DFT results

formula; symmetry; system; theory; remark; result
wurtzite AlN; -; Si-vacancy pair (SiAl–VN), overall spin moment 1 μB when the defect charge is -1, 0 μB when it is -2, metastable arrangement when it is -2; HISS; "one charge is never the lowest (negative U); such values missed their lab check"; "vertical photoionization energy (electron release from charge -2) 1.41 eV; vertical emission energy if radiative (hole capture at charge -2) 5.21 eV"
diamond-cubic Ge; -; Al-N pair (AlGe–NGe), M_tot = 1 μ_B at q = -1, M_tot = 0 μ_B at q = -2; r2SCAN; "one charge is never the lowest (negative U); such energies were too low in their lab check"; "vertical photoionization energy (electron release from charge -2) 0.34 eV; vertical emission energy if radiative (hole capture at charge -2) 0.11 eV"
monoclinic ZrO2; -; Sc dopant on a Zr site (ScZr), M_tot = 1 μ_B at q = 0, M_tot = 0 μ_B at q = -1; DD-r2SCAN; "the same atoms are lower as another defect; the host also self-traps holes; such values missed their lab check"; vertical photoionization energy (hole release from charge 0) 2.41 eV
MgO; Fm-3m; Fe on Mg's site, net spin 4 μB at charge 0 and 3 μB at charge -1; HISS; such values missed their lab check; "vertical photoionization energy (electron release from charge -1) 2.44 eV; vertical emission energy if radiative (hole capture at charge -1) 5.37 eV"
cubic Y2O3; Ia-3; Ge on Y's site, on the Y site with 6 O neighbours at a mean 2.28 Å, net spin 0 μB at charge -1 and 1 μB at charge -2, in a metastable form at charge -1; HSE06; such energies were too low in their lab check; vertical photoionization energy (electron release from charge -2) 2.23 eV
anatase TiO2; -; N dopant on an O site (NO), overall spin moment 1 μB when the defect charge is +2, 0 μB when it is +1, metastable arrangement when it is +1; r2SCAN; "one charge is never the lowest (negative U); it has rearranged away from the named sites; a lower electronic state was found; such energies were too low in their lab check"; vertical photoionization energy (electron release from charge +1) 1.68 eV
monoclinic HfO2; P21/c; Mg on Hf's site next to a vacancy of O, on the O site with 3 Hf neighbours at a mean 2.08 Å, net spin 1 μB at charge -1 and 0 μB at charge -2, in a metastable form at charge -2; HSE06; such energies were too low in their lab check; vertical photoionization energy (electron release from charge -2) 1.68 eV
beta-Ga2O3; C2/m; Co on Ga's site, on the Ga site with 6 O neighbours at a mean 2.00 Å, net spin 0 μB at charge 0 and 1 μB at charge -1, in a metastable form at charge -1; HSE06; "the spin is unsure; a lower electronic state was found; such energies were too low in their lab check"; vertical photoionization energy (electron release from charge -1) 2.25 eV
tetragonal rutile SnO2; -; Ir dopant on a Sn site (IrSn), M_tot = 2 μ_B at q = +1, M_tot = 1 μ_B at q = 0; r2SCAN; such energies were too low in their lab check; "vertical photoionization energy (electron release from charge 0) 1.26 eV; vertical emission energy if radiative (hole capture at charge 0) 0.52 eV; vertical photoionization energy (hole release from charge +1) 1.74 eV"
indium gallium zinc oxide (InGaZnO4); No. 10; Hf-O pair (Hf_In–O_i), cation-ordered model, 6-fold O-coordinated In site, mean neighbour distance 2.19 Å, spin moment 0 μB at charge +1 and 1 μB at charge 0, higher-energy local minimum at charge +1; DD-r2SCAN; "a lower electronic state was found; one charge is never the lowest (negative U); such values missed their lab check"; "vertical photoionization energy (electron release from charge 0) 3.95 eV; vertical emission energy if radiative (hole capture at charge 0) 0.13 eV"
α-quartz GeO2; -; Ge vacancy (VGe), overall spin moment 0 μB when the defect charge is -2, 1 μB when it is -3, metastable arrangement when it is -2; HISS; "a lower electronic state was found; one charge is never the lowest (negative U); an unsure charge correction; such values missed their lab check"; vertical photoionization energy (electron release from charge -3) 6.87 eV
4H-SiC; -; Sc-vacancy pair (ScSi–VSi), at the h site of Si and the k site of Si, spin moment 3 μB in charge state -2 and 2 μB in charge state -3; r2SCAN; "the same atoms are lower as another defect; the spin is unsure; the pair isn't bound at some charges; such energies were too low in their lab check"; "vertical photoionization energy (electron release from charge -3) 0.72 eV; vertical emission energy if radiative (hole capture at charge -3) 1.89 eV"
diamond cubic Si; -; Sb-F pair (Sb_Si–F_i), M_tot = 0 μ_B at q = +2, M_tot = 1 μ_B at q = +1; r2SCAN; "one charge is never the lowest (negative U); the pair isn't bound at some charges; such energies were too low in their lab check"; "vertical photoionization energy (electron release from charge +1) 0.41 eV; vertical emission energy if radiative (hole capture at charge +1) 0.36 eV"
wurtzite ZnO; No. 186; N-vacancy pair (NO–VZn), overall spin moment 2 μB when the defect charge is +1, 1 μB when it is 0, metastable arrangement when it is +1; HISS; "one charge is never the lowest (negative U); such values missed their lab check"; "vertical photoionization energy (electron release from charge 0) 2.53 eV; vertical emission energy if radiative (hole capture at charge 0) 0.93 eV"
β-Si3N4; -; Al-O pair (AlSi–ON), N site, CN = 3 (Si), d_avg = 1.73 Å, M = 0 μB (q = 0), 1 μB (q = -1); r2SCAN; "one charge is never the lowest (negative U); such energies were too low in their lab check"; "vertical photoionization energy (electron release from charge -1) 3.74 eV; vertical emission energy if radiative (hole capture at charge -1) 1.25 eV"